Simulation summary

compound; symmetry; method; remark; formation enthalpy [eV atom⁻¹]
Pb4ZnS5; R-3m, #166; SOGGA11; doubtful: it includes the strain energy of another functional's geometry; -0.42
Pb3Ge2SSe4; R3m, #160; PET-OMat-S (machine-learned potential); -; -0.40
Ti5Hf; Amm2, #38; r²SCAN; -; 0.02
LaSnHfAs3; P2_1/m, #11; GGA-PBEsol; -; -0.82